Simulation summary

crystal  symmetry  case  functional  vacuum work function [eV]
SiTe$_{2}$ (silicon ditelluride)  P-3m1, no. 164  atomically thin sheet, 3 monolayers  PBE+D3(BJ)  4.73
GeSiW (001)  Cmcm, no. 63  11.6 Å thick  DFT (r2SCAN)  4.38
CoSi2  -  (111) film, about 9 Å thick  DFT-PBE  5.14
BiIn$_{2}$ (11-20)  P6$_{3}$/mmc, no. 194  11.0 Å thick  DFT (LDA)  4.29